DFT results

compound  space group  system  functional  remark  result
ordered In₀.₈Al₀.₂N  I4̄m2, tetragonal  -  HSE12  -  computed minimum direct band gap 1.400 eV; direction-averaged hole mass m_h (harmonic mean) 0.310 m_0
ordered Hf₀.₂₅Zr₀.₅Ti₀.₂₅N  C2/m, monoclinic  -  DFT (PBEsol)  -  electronic DOS in a window of about ±0.4 eV centered on the Fermi energy 0.367 states/eV per atom
Ni4In6BiSb  Amm2  -  SevenNet-0 (machine-learned potential)  -  polycrystalline shear modulus in the Voigt-Reuss-Hill approximation 9.73 GPa; isotropic Young's modulus in the Voigt–Reuss–Hill (VRH) scheme 28.03 GPa; largest normal-mode wavenumber at the simulation cell's Brillouin-zone center 176.1 cm-1; mixing energy relative to Ni₂In₃Bi and Ni₂In₃Sb in the Fmm2 structure -5.437 meV per atom; Poisson's ratio (Voigt–Reuss–Hill average) 0.440; polycrystalline P-wave velocity 3.210 km s⁻¹
GaAl3AsSb3  P3m1  (11-20) surface, 8.5 Å film  MACE-MPA-0 (machine-learned potential)  -  specific surface energy 0.44 J m-2
Rb2Na4AsP  Pmm2  -  DFT (PBEsol)  -  S-wave velocity of the polycrystalline material 1.906 km s⁻¹; Debye temperature derived from elastic moduli 202.5 K
Ca1 La1 Mg1 Pt2  F222, orthorhombic  -  HSE06 hybrid DFT  -  electronic DOS in a window of about ±0.4 eV centered on the Fermi energy 0.438 states/eV per atom
alpha-La₂W₂O₉  -  Na at the La position (site 1 of 2), 1 out of 4  SCAN+rVV10  doubtful: the run may have ended in a false, metastable or unconverged electronic or spin state  largest atomic spin magnetic moment 0.001 Bohr magnetons
Ca2 Ga1 Mg3  R3̄m, rhombohedral  -  OFR2  -  formation energy per atom -0.21 eV atom⁻¹